RPBE-D3//r2SCAN+rVV10 predicts that SiH$_{3}$ adsorbate on a fluorinated m-HfO$_{2}$(-111) slab, 18.3 F atoms/nm² (undissociated, 0.76 molecules/nm²) (remark: not checked against measurements; the surface is metastable, as it has a lower form; a bond of the surface opens) has an adsorption energy (negative if bound) of -0.91 eV.

DFT-r2SCAN gives a Ca$_\text{Ga}$ center in gallium arsenide GaAs (q = -1) an on-site force constant of Ca (in any direction) of 8.0 eV/Å².

r2SCAN+rVV10 predicts that polar orthorhombic (Pca21) Hf$_{0.5}$Zr$_{0.5}$O$_{2}$ with Al on 6.25% of the cation sites and compensating vacancies on 1.56% of the O sites ((111) thin film under -2% biaxial strain, one quasirandom Hf$_{15}$Zr$_{15}$Al$_{2}$O$_{63}$ supercell) (remark: the polar phase is strongly distorted) has a density of 8.034 g/cm³ and an effective polar phonon frequency of 252 cm-1.

LAK on r2SCAN geometries gives an In atom (with a share of the trapped electrons; neighbours O at 2.19, 2.30, 2.31, 2.38 and 2.53 Å; nearest metal In at 3.03 Å; 1.86 Å from the defect) at an O vacancy (charge 0; the missing O was bonded to 4 In; nearest metals In at 1.9 Å, In at 2.1 Å, In at 2.2 Å, In at 2.6 Å and In at 3.6 Å) in amorphous indium gallium oxide with an atomic In:Ga ratio of 2:1 (remark: such values missed their lab check, which had only other elements; a learned potential made the glass; it may ionize in a larger cell) a quadrupole coupling C_Q of ¹¹⁵In of 202 MHz and a field-gradient asymmetry η of 0.38.

CCSD(T)//ωB97X-D3(BJ) predicts that the gas-phase ligand exchange TaCl5 + Si2H6 → TaHCl4 + SiH3SiH2Cl (remark: not checked against measurements) has a reaction enthalpy at 298 K of 36.7 kJ/mol.

r2SCAN+rVV10 gives a MoSe$_{2}$/WSe$_{2}$/WSe$_{2}$ van der Waals heterostructure (bottom/middle/top) in the AbA/CaC/AcA configuration (site letters run upward, cations lowercase and anions uppercase, layers constrained to equal in-plane lattice constants) (remark: not checked against measurements) a spacing between the facing atomic planes of layers 1 and 2 (from the bottom) of 3.264 Å and a spacing between the facing atomic planes of layers 2 and 3 (from the bottom) of 3.265 Å.

ωB97X-D3(BJ) predicts that the gas-phase reaction of Ir(CH$_{2}$CHCH$_{2}$)(CO)$_{3}$ with HCl giving the oxidative-addition product IrH(CH$_{2}$CHCH$_{2}$)Cl(CO)$_{3}$ has an activation entropy at 298 K and 1 bar (from separated reactants, singlet path) of -128.2 J/(mol K) and a zero-point contribution to the activation enthalpy (from separated reactants, singlet path) of -2.3 kJ/mol.

optB88-vdW//rev-vdW-DF2 predicts that the reaction Ta(CH3CH(CH2)CH3)Cl4* → Ta(CH3C(CH2)CH3)Cl4* + H* on Al-terminated Al3Ta(110) (remark: this method puts whole depositions too far uphill) has a reaction energy (each species adsorbed separately) of 0.53 eV.

RPBE//rev-vdW-DF2 predicts that NbCp2 adsorbed on Si-terminated NbSi2(10-12) (remark: the same calculation in rev-vdW-DF2 missed its lab check) has a formation energy (against Nb(s), CH4(g) and H2(g)) of 12.38 eV.

RPBE on r2SCAN+rVV10 geometries gives tetragonal (P4mm) KNbO$_{3}$(001) sandwiched between LaO-terminated LaNiO$_{3}$(001) electrodes under short-circuit conditions (abrupt interfaces, cubic-phase perovskite LaNiO$_{3}$ strained to match a single-domain, NbO$_{2}$-terminated film of 17 cation planes) (remark: the same calculation in r2SCAN+rVV10 missed its lab check; sensitive to the k-mesh; carriers spilled into the film in r2SCAN+rVV10, so barriers and fields reflect a pinned band edge, not the interface; rough, as the potential in the film isn't linear; includes any change in the interface's bonding) a change in the electron barrier on polarization switching (pointing away from the electrode minus toward it) of 0.04 eV.

LAK on r2SCAN geometries predicts that GaAs (F-43m) with 6.25% of the As atoms replaced by C (1.4×10²¹ cm⁻³) (non-SOC calculation, ordered array of neutral impurities, host at its undoped r2SCAN lattice constants) (remark: not checked against measurements) has a Fermi level below the valence band edge (undoped host with as many holes in rigid bands) of 0.342 eV and a density of states at the Fermi level (undoped host with as many holes in rigid bands) of 6.5e+21 per eV per cm³.

r2SCAN+rVV10 + harmonic transition-state theory on rescaled r2SCAN geometries and vibrations gives interstitial chlorine (Cl$_\text{i}$) diffusion in intermetallic CoAl in #221 (remark: not checked against measurements; run without spin, though r2SCAN would give the crystal moments; the small cell strains the interstitial, raising its energy; the small cell strains the saddle, raising its energy; most of the impurity would be trapped at vacancies, so a measured diffusivity would be lower) a log10 of the diffusivity in m²/s (100 °C) of -11.1, a log10 of the diffusivity in m²/s (400 °C) of -9.3, a log10 of the diffusivity in m²/s (800 °C) of -8.4, an activation energy of diffusion (Arrhenius slope at 400 °C) of 0.31 eV and a log10 of the diffusion prefactor D0 in m²/s (400 °C) of -7.0.

scalar-relativistic MP2 gives a pair of neutral Al and Mo atoms in vacuum (zero of energy at infinitely separated atoms, lowest electronic state obtained) (remark: not checked against measurements) an interaction energy (0.6 Å apart) of 599.0 eV, an interaction energy (0.7 Å apart) of 365.6 eV, an interaction energy (0.8 Å apart) of 236.1 eV, an interaction energy (1 Å apart) of 102.5 eV, an interaction energy (1.1 Å apart) of 66.26 eV and an interaction energy (1.2 Å apart) of 42.96 eV.

rev-vdW-DF2 on r2SCAN+rVV10 geometries gives the reaction Si-F + HBr → Si-Br + HF of one molecule with one Si-F bond in FSG (SiOF) with 7 at.% F (modeled as Si$_{36}$F$_{8}$O$_{68}$) (scissile bond 1.59 Å, one site picked for a low-lying TS, Si reaction center bound to 1 F and 3 O, departing F bound to 1 Si) (remark: the same calculation in r2SCAN+rVV10 missed its lab check on reaction energies; the glass is a bond-switching model) a reaction energy (from the free gas and the empty glass, with the by-product removed to the gas, negative if favourable) of 0.47 eV.

ωB97X-D3(BJ) gives gaseous Cu(CO)3⁺ (singlet, cation of: tricarbonylcopper) a Hirshfeld charge on the Cu atom of 0.52 e and a Hirshfeld charge on each carbonyl ligand of 0.16 e.

DD-r2SCAN gives a Mn$_\text{Al}$ center in α-Al$_{2}$O$_{3}$ (ground-state structure at each charge state q) (remark: not checked against measurements) a relaxation volume (charge -1, Fermi level at the valence band top) of 8.2 Å³ and a relaxation volume (charge -1, Fermi level at the conduction band bottom) of 0.2 Å³.